First-principles data

With MACE-MPA-0 (machine-learned potential), we obtain for HfNb3 in P2/m a cell volume per atom of 19 Å^3/atom.